First-principles data

| crystal | system | theory | remark | result |
|---|---|---|---|---|
| aqueous oxidation of the Si-Ge bond of Si(OH)-Ge at a corner of a ten-atom cage cut from silicon and capped with H, as on a (111) face, with Si elsewhere (a cluster model of SiGe) by HO2⁻ | 1 M etchant, +3 explicit H2O, multi-step oxidation | LC-ωPBE-D3(BJ)/SMD//B3LYP-D4 | this method missed its lab check | G_rel of the reactant complex (RC) at 25 °C, with the infinitely separated reactants set to zero -17.5 kJ mol⁻¹; Gibbs free energy of the first transition state (Si-O bond formation) relative to the separated reactants at 25 °C 29.0 kJ mol⁻¹; G(adduct intermediate) − G(separated reactants) at 25 °C 16.1 kJ mol⁻¹; G_rel of TS2 (Ge–O formation, Si–Ge and O–O scission, 25 °C, zero at isolated reactants) 47.1 kJ mol⁻¹; relative Gibbs energy of the post-reaction complex (25 °C, separated reactants as zero) -423.8 kJ mol⁻¹ |
| aqueous Si(OSiH3)(OH)2-OSiH3 + HF2⁻ reaction (Si–O cleavage, SiO2 cluster model) | 6 added explicit waters, c(etchant) = 1 mol/L, along the associative path | ωB97M-V/C-PCM//B3LYP-D4 | this method missed its lab check | G_rel of the reactant complex (RC) at 25 °C, with the infinitely separated reactants set to zero 22.4 kJ mol⁻¹; Gibbs free energy of the first transition state (Si-F bond formation) relative to the separated reactants at 25 °C 51.7 kJ mol⁻¹; Gibbs free energy of the first intermediate (adduct) relative to the separated reactants at 25 °C 34.5 kJ mol⁻¹; Gibbs energy ΔG of the 2nd intermediate (addition complex) relative to the infinitely separated reactants at 25 °C 36.8 kJ mol⁻¹; G_rel of the 3rd TS (Si-O bond-breaking step, T = 25 °C, zero at isolated reactants) 36.3 kJ mol⁻¹; relative Gibbs energy of the post-reaction complex (25 °C, separated reactants as zero) 19.9 kJ mol⁻¹ |
| splitting of the Si–Cl bond in Si(SiH3)3–Cl (a cluster mimicking Si after halogen-based etching) by molecular water under aqueous conditions | direct mechanism in pure water, no adduct, 6 extra explicit H2O | ωB97M-V/C-PCM//B3LYP-D4 | this method missed its lab check | G_rel of the reactant complex (RC) at 25 °C, with the infinitely separated reactants set to zero 23.7 kJ mol⁻¹; G(TS) − G(separated reactants) at 25 °C for forming Si-O, breaking Si-Cl and transferring H 41.3 kJ mol⁻¹; relative Gibbs energy of the post-reaction complex (25 °C, separated reactants as zero) 5.6 kJ mol⁻¹ |
| Al–As bond cleavage in AlCl2(H2O)-AsH2 (a cluster model of AlAs) by HF in aqueous solution | 3 additional explicit water molecules, 1 M etchant, direct pathway without adduct formation | LC-ωPBE-D3(BJ)/SMD//B3LYP-D4 | this method missed its lab check; includes the metal's uptake of water; the metal may hold too few waters | G_rel of the reactant complex (RC) at 25 °C, with the infinitely separated reactants set to zero -3.3 kJ mol⁻¹; G(TS1) − G(separated reactants) for H transfer at 25 °C 11.2 kJ mol⁻¹; G(intermediate) − G(separated reactants) at 25 °C (bond intact, no new metal-bound group other than water) -68.6 kJ mol⁻¹; Gibbs energy of the second transition state relative to the separated reactants (Al-F forms, Al-As breaks and 2 H transfers, 25 °C) -4.1 kJ/mol; relative Gibbs energy of the post-reaction complex (25 °C, separated reactants as zero) -107.8 kJ mol⁻¹ |
| aqueous cleavage of the Si-O bond of Si(CF3)(OH)2-OSiH3 (a cluster model of a low-k film or a silane's monolayer) by F⁻ | 3 added explicit waters, c(etchant) = 1 mol/L, along the associative path | ωB97M-V/C-PCM//B3LYP-D4 | this method missed its lab check | G_rel of the reactant complex (RC) at 25 °C, with the infinitely separated reactants set to zero -1.4 kJ mol⁻¹; Gibbs free energy of the first transition state (Si-F bond formation) relative to the separated reactants at 25 °C 10.5 kJ mol⁻¹; G(adduct intermediate) − G(separated reactants) at 25 °C -25.9 kJ mol⁻¹; ΔG(isolated reactants → transition state 2) for cleavage of the Si–O bond at 25 °C 46.2 kJ mol⁻¹; relative Gibbs energy of the post-reaction complex (25 °C, separated reactants as zero) -13.9 kJ mol⁻¹ |
| solution-phase oxidation by HO2⁻ of the Si–Si linkage in SiH2(SiH3)–SiH3 (a cluster mimicking silicon, with water as solvent) | 1 M etchant, +4 explicit H2O, multi-step oxidation | ωB97M-V/SMD//B3LYP-D4 | this method missed its lab check | G_rel of the reactant complex (RC) at 25 °C, with the infinitely separated reactants set to zero 17.3 kJ mol⁻¹; Gibbs free energy of the first transition state (Si-O bond formation) relative to the separated reactants at 25 °C 32.1 kJ mol⁻¹; ΔG (separated reactants → intermediate, bond uncleaved, T = 25 °C) 17.2 kJ mol⁻¹; Gibbs free energy of TS2 (Si–O formation, Si–Si and O–O cleavage, H transfer) relative to the separated reactants at 25 °C 51.8 kJ mol⁻¹; relative Gibbs energy of the post-reaction complex (25 °C, separated reactants as zero) -492.8 kJ mol⁻¹ |
| aqueous Si-Ge scission with the HF/H3O⁺ pair as the etchant (SiH(OH)2-GeH3 cluster for SiGe) | 3 additional explicit water molecules, 1 M preassociated etchant, associative pathway | ωB97M-V/SMD//B3LYP-D4 | this method missed its lab check | G_rel of the reactant complex (RC) at 25 °C, with the infinitely separated reactants set to zero 25.7 kJ mol⁻¹; G(TS1) − G(separated reactants) for Si–F bond formation with H transfer at 25 °C 68.5 kJ mol⁻¹; Gibbs free energy of the first intermediate (adduct) relative to the separated reactants at 25 °C 48.2 kJ mol⁻¹; ΔG(isolated reactants → transition state 2) for cleavage of the Si–Ge bond at 25 °C 73.9 kJ mol⁻¹; free energy of intermediate 2, with the bond cleaved and a new group on the centre, relative to the isolated reactants at 25 °C 55.6 kJ mol⁻¹; relative Gibbs energy of the post-reaction complex (25 °C, separated reactants as zero) -98.9 kJ mol⁻¹ |
| the aqueous cleavage of the Ge-O bond of Ge(OH)3-OGe(OH)3 (a cluster model of GeO2) by HF | 1 further explicit water, etchant at 1 mol/L, associative path | ωB97M-V/C-PCM//B3LYP-D4 | this method missed its lab check | G_rel of the reactant complex (RC) at 25 °C, with the infinitely separated reactants set to zero 29.3 kJ mol⁻¹; G(TS1) − G(separated reactants) for Ge–F bond formation with H transfer at 25 °C 38.1 kJ mol⁻¹; Gibbs free energy of the first intermediate (adduct) relative to the separated reactants at 25 °C 26.9 kJ mol⁻¹; Gibbs energy ΔG of the 2nd intermediate (addition complex) relative to the infinitely separated reactants at 25 °C 6.7 kJ mol⁻¹; TS3 Gibbs energy vs. free reactants (2 H transfers, 25 °C) 36.3 kJ mol⁻¹; Gibbs free energy of the third intermediate (adduct) relative to the separated reactants at 25 °C 5.6 kJ mol⁻¹ |
| Si–O bond cleavage in SiF3-OSi(OH)3 (a cluster model of SiO2) by H3PO4 in aqueous solution | 2 added explicit waters, c(etchant) = 1 mol/L, along the associative path | LC-ωPBE-D3(BJ)/SMD//B3LYP-D4 | this method missed its lab check | G_rel of the reactant complex (RC) at 25 °C, with the infinitely separated reactants set to zero 10.6 kJ mol⁻¹; Gibbs free energy of the first transition state (Si-O bond formation) relative to the separated reactants at 25 °C 14.4 kJ mol⁻¹; Gibbs free energy of the first intermediate (adduct) relative to the separated reactants at 25 °C -4.3 kJ mol⁻¹; ΔG_TS2 relative to the free reactants (Si-O bond forming, T = 25 °C) 24.2 kJ mol⁻¹; Gibbs energy ΔG of the 2nd intermediate (addition complex) relative to the infinitely separated reactants at 25 °C 11.3 kJ mol⁻¹; TS3 Gibbs energy vs. free reactants (2 H transfers, 25 °C) 41.6 kJ mol⁻¹ |
| acid hydrolysis of the Si–F bond in Si(OH)3-F by aqueous H3O⁺ | with 1 more explicit water and 1 M etchant, adduct-forming associative path | DLPNO-CCSD(T)/CBS//B3LYP-D4 plus ωB97M-V/SMD solvation | this method missed its lab check; with so few waters the separated reactants lie too high, so the etchant seems too reactive | G_rel of the reactant complex (RC) at 25 °C, with the infinitely separated reactants set to zero 27.1 kJ mol⁻¹; Gibbs free energy of the first transition state (Si-O bond formation) relative to the separated reactants at 25 °C 62.7 kJ mol⁻¹; G(adduct intermediate) − G(separated reactants) at 25 °C 59.7 kJ mol⁻¹; G(TS2) − G(separated reactants) for Si–F bond breaking with H transfer at 25 °C 117.7 kJ mol⁻¹; relative Gibbs energy of the post-reaction complex (25 °C, separated reactants as zero) 72.5 kJ mol⁻¹ |
| the aqueous oxidation of the Si-H bond of Si(CH3)3-H (a cluster model of hydrogen-rich SiC or SiCO) by HO2⁻ | 3 further explicit waters, etchant at 1 mol/L, multistep oxidation | ωB97M-V/C-PCM//B3LYP-D4 | this method missed its lab check | G_rel of the reactant complex (RC) at 25 °C, with the infinitely separated reactants set to zero 29.8 kJ mol⁻¹; G(TS1) − G(separated reactants) for Si–O bond formation with H transfer at 25 °C 101.8 kJ mol⁻¹; Gibbs free energy of the first intermediate (adduct) relative to the separated reactants at 25 °C 86.0 kJ mol⁻¹; ΔG(isolated reactants → transition state 2) for cleavage of the Si–H bond at 25 °C 88.7 kJ mol⁻¹; free energy of intermediate 2, with the bond cleaved and a new group on the centre, relative to the isolated reactants at 25 °C 28.6 kJ mol⁻¹; ΔG of TS3 relative to separated reactants (H–O formation, O–O scission, 25 °C) 104.6 kJ mol⁻¹ |
| solution-phase oxidation by HO2⁻ of the Si–Ge linkage in Si(OH)3–Ge(SiH3)3 (a cluster mimicking SiGe, with water as solvent) | 1 M etchant, +3 explicit H2O, multi-step oxidation | LC-ωPBE-D3(BJ)/SMD//B3LYP-D4 | this method missed its lab check | G_rel of the reactant complex (RC) at 25 °C, with the infinitely separated reactants set to zero 2.7 kJ mol⁻¹; Gibbs free energy of the first transition state (Si-O bond formation) relative to the separated reactants at 25 °C 33.4 kJ mol⁻¹; Gibbs free energy of the first intermediate (adduct) relative to the separated reactants at 25 °C 6.0 kJ mol⁻¹; ΔG(isolated reactants → transition state 2) for cleavage of the Si–Ge bond at 25 °C 23.9 kJ mol⁻¹; free energy of intermediate 2, with the bond cleaved and a new group on the centre, relative to the isolated reactants at 25 °C -26.4 kJ mol⁻¹; ΔG of TS3 relative to separated reactants (Ge–O formation, O–O scission, 25 °C) 34.5 kJ mol⁻¹ |
| Ge–Ge bond scission by HF2⁻ in water for the germanium model cluster GeH2(GeH3)–GeH3 | 6 additional explicit water molecules, 1 M etchant, direct pathway without adduct formation | ωB97M-V/C-PCM//B3LYP-D4 | this method missed its lab check | G_rel of the reactant complex (RC) at 25 °C, with the infinitely separated reactants set to zero 48.5 kJ mol⁻¹; ΔG(separated reactants → intermediate) at 25 °C, with the bond cleaved and a new substituent on the central atom 158.8 kJ mol⁻¹; ΔG‡(TS2, H transfer) measured from the separated reactants at 25 °C 168.2 kJ mol⁻¹; relative Gibbs energy of the post-reaction complex (25 °C, separated reactants as zero) 40.2 kJ mol⁻¹ |
| water attack on cluster-modeled SiGe (GeH2(SiH3)-SiH3) with Ge-Si bond rupture in aqueous solution | no further explicit solvent waters, etchant at 1 M, direct pathway, no adduct | ωB97M-V/SMD//B3LYP-D4 | this method missed its lab check | G_rel of the reactant complex (RC) at 25 °C, with the infinitely separated reactants set to zero 10.2 kJ mol⁻¹; G(TS) − G(separated reactants) at 25 °C for forming Ge-O, breaking Ge-Si and transferring H 214.6 kJ mol⁻¹; relative Gibbs energy of the post-reaction complex (25 °C, separated reactants as zero) 20.5 kJ mol⁻¹ |
| NH3-promoted hydrolytic cleavage of the Si–O bond of Si(NH2)2(OH)-OSiH3 (a cluster representing silicon oxynitride) in water | 3 added explicit waters, c(etchant) = 1 mol/L, along the associative path | r2SCAN-D4/SMD//B3LYP-D4 | this method missed its lab check | G_rel of the reactant complex (RC) at 25 °C, with the infinitely separated reactants set to zero 11.6 kJ mol⁻¹; G(TS1) − G(separated reactants) for Si–O bond formation with H transfer at 25 °C 41.6 kJ mol⁻¹; Gibbs free energy of the first intermediate (adduct) relative to the separated reactants at 25 °C -1.3 kJ mol⁻¹; ΔG‡(TS2, H transfer) measured from the separated reactants at 25 °C 8.3 kJ mol⁻¹; Gibbs energy ΔG of the 2nd intermediate (addition complex) relative to the infinitely separated reactants at 25 °C -25.7 kJ mol⁻¹; TS3 Gibbs energy vs. free reactants (2 H transfers, 25 °C) 14.6 kJ mol⁻¹ |
| aqueous Si(OSiH3)(OH)2-OSiH3 + OH⁻ reaction (Si–O cleavage, SiO2 cluster model) | with 1 more explicit water and 1 M etchant, adduct-forming associative path | PBE0-D3(BJ)/SMD//B3LYP-D4 | this method missed its lab check; with so few waters the separated reactants lie too high, so the etchant seems too reactive | G_rel of the reactant complex (RC) at 25 °C, with the infinitely separated reactants set to zero -33.6 kJ mol⁻¹; G(TS1) − G(separated reactants) for Si–O bond formation with H transfer at 25 °C 23.8 kJ mol⁻¹; G(adduct intermediate) − G(separated reactants) at 25 °C -21.7 kJ mol⁻¹; ΔG(isolated reactants → transition state 2) for cleavage of the Si–O bond at 25 °C 2.3 kJ mol⁻¹; relative Gibbs energy of the post-reaction complex (25 °C, separated reactants as zero) -36.9 kJ mol⁻¹ |